PBE predicts that Ba2V5O9 (P4/mmm, No. 123) has an atomic volume of 11.5 Å3/atom.